r2SCAN predicts that TiSb12O20 (No. 197) has a vertical energy gap from the conduction band edge to the next band up of 0.00 eV, a smallest separation ΔE_min to the next band for near-edge hole states of 0.00 eV, a minimum eigenvalue of the hole effective-mass tensor of 1.68 m_e, a mh* along the heaviest direction of 1.68 m_e, an energy separation between the VBM and the opposite-spin valence band edge of 0.00 eV and an energy separation between the highest and second-highest valence bands at the VBM k-point of 0.00 eV. r²SCAN+rVV10 predicts that ordered Mg0.125Cd0.875Te (No. 216) has a vertical energy gap from the conduction band edge to the next band up of 0.88 eV, a smallest separation ΔE_min to the next band for near-edge hole states of 0.00 eV, a minimum eigenvalue of the hole effective-mass tensor of 0.62 m_e, a mh* along the heaviest direction of 0.62 m_e, an energy separation between the VBM and the opposite-spin valence band edge of 0.00 eV and an energy separation between the highest and second-highest valence bands at the VBM k-point of 0.00 eV. r²SCAN+rVV10 gives ZrSnF6 (No. 13) a vertical energy gap from the conduction band edge to the next band up of 0.27 eV, a smallest separation ΔE_min to the next band for near-edge hole states of 0.43 eV, a minimum eigenvalue of the hole effective-mass tensor of 1.03 m_e, a mh* along the heaviest direction of 2.64 m_e, an energy separation between the VBM and the opposite-spin valence band edge of 0.00 eV and an energy separation between the highest and second-highest valence bands at the VBM k-point of 0.65 eV. r²SCAN+rVV10 predicts that In2SnTe (I-42d) has a vertical energy gap from the conduction band edge to the next band up of 1.41 eV, a smallest separation ΔE_min to the next band for near-edge hole states of 0.00 eV, a minimum eigenvalue of the hole effective-mass tensor of 0.46 m_e, a mh* along the heaviest direction of 0.50 m_e, an energy separation between the VBM and the opposite-spin valence band edge of 0.00 eV and an energy separation between the highest and second-highest valence bands at the VBM k-point of 0.03 eV. r²SCAN+rVV10 predicts that MgSb2Te4 (No. 166) has a vertical energy gap from the conduction band edge to the next band up of 0.40 eV, a smallest separation ΔE_min to the next band for near-edge hole states of 0.76 eV, a minimum eigenvalue of the hole effective-mass tensor of 0.41 m_e, a mh* along the heaviest direction of 0.46 m_e, an energy separation between the VBM and the opposite-spin valence band edge of 0.00 eV and an energy separation between the highest and second-highest valence bands at the VBM k-point of 1.09 eV. r2SCAN predicts that monoclinic LuAM has a vertical energy gap from the conduction band edge to the next band up of 1.32 eV, a smallest separation ΔE_min to the next band for near-edge hole states of 0.00 eV, a minimum eigenvalue of the hole effective-mass tensor of 6.35 m_e, a mh* along the heaviest direction of 20.6 m_e, an energy separation between the VBM and the opposite-spin valence band edge of 0.00 eV and an energy separation between the highest and second-highest valence bands at the VBM k-point of 0.02 eV. r²SCAN+rVV10 predicts that AuAsS (No. 29) has a vertical energy gap from the conduction band edge to the next band up of 0.39 eV, a smallest separation ΔE_min to the next band for near-edge hole states of 0.46 eV, a minimum eigenvalue of the hole effective-mass tensor of 0.34 m_e, a mh* along the heaviest direction of 1.63 m_e, an energy separation between the VBM and the opposite-spin valence band edge of 0.00 eV and an energy separation between the highest and second-highest valence bands at the VBM k-point of 0.85 eV. r2SCAN gives Ca2Mg2As2O (No. 139) a vertical energy gap from the conduction band edge to the next band up of 1.19 eV, a smallest separation ΔE_min to the next band for near-edge hole states of 0.00 eV, a minimum eigenvalue of the hole effective-mass tensor of 0.40 m_e, a mh* along the heaviest direction of 4.65 m_e, an energy separation between the VBM and the opposite-spin valence band edge of 0.00 eV and an energy separation between the highest and second-highest valence bands at the VBM k-point of 0.00 eV. r2SCAN predicts that potassium stannate (K2SnO3) (No. 62) has a vertical energy gap from the conduction band edge to the next band up of 1.22 eV, a smallest separation ΔE_min to the next band for near-edge hole states of 0.00 eV, a minimum eigenvalue of the hole effective-mass tensor of 3.71 m_e, an energy separation between the VBM and the opposite-spin valence band edge of 0.00 eV and an energy separation between the highest and second-highest valence bands at the VBM k-point of 0.03 eV. r2SCAN gives Li2SnTeO6 (No. 34) a vertical energy gap from the conduction band edge to the next band up of 1.76 eV, a smallest separation ΔE_min to the next band for near-edge hole states of 0.10 eV, a minimum eigenvalue of the hole effective-mass tensor of 1.33 m_e, a mh* along the heaviest direction of 8.97 m_e, an energy separation between the VBM and the opposite-spin valence band edge of 0.00 eV and an energy separation between the highest and second-highest valence bands at the VBM k-point of 0.23 eV. r²SCAN+rVV10 predicts that SrLu2Se4 (No. 62) has a vertical energy gap from the conduction band edge to the next band up of 0.69 eV, a smallest separation ΔE_min to the next band for near-edge hole states of 0.06 eV, a minimum eigenvalue of the hole effective-mass tensor of 0.31 m_e, a mh* along the heaviest direction of 1.98 m_e, an energy separation between the VBM and the opposite-spin valence band edge of 0.00 eV and an energy separation between the highest and second-highest valence bands at the VBM k-point of 0.21 eV. r²SCAN+rVV10 predicts that MgHg2Te3 (No. 9) has a vertical energy gap from the conduction band edge to the next band up of 0.93 eV, a smallest separation ΔE_min to the next band for near-edge hole states of 0.00 eV, a minimum eigenvalue of the hole effective-mass tensor of 0.52 m_e, a mh* along the heaviest direction of 0.73 m_e, an energy separation between the VBM and the opposite-spin valence band edge of 0.00 eV and an energy separation between the highest and second-highest valence bands at the VBM k-point of 0.01 eV. r2SCAN predicts that SrBi2O6 (P-31m) has a vertical energy gap from the conduction band edge to the next band up of 2.27 eV, a smallest separation ΔE_min to the next band for near-edge hole states of 0.08 eV, a minimum eigenvalue of the hole effective-mass tensor of 2.82 m_e, a mh* along the heaviest direction of 9.53 m_e, an energy separation between the VBM and the opposite-spin valence band edge of 0.00 eV and an energy separation between the highest and second-highest valence bands at the VBM k-point of 0.42 eV. r²SCAN+rVV10 predicts that BiGaO3 (No. 54) has a vertical energy gap from the conduction band edge to the next band up of 1.86 eV, a smallest separation ΔE_min to the next band for near-edge hole states of 0.09 eV, a minimum eigenvalue of the hole effective-mass tensor of 1.33 m_e, a mh* along the heaviest direction of 1.92 m_e, an energy separation between the VBM and the opposite-spin valence band edge of 0.00 eV and an energy separation between the highest and second-highest valence bands at the VBM k-point of 0.56 eV.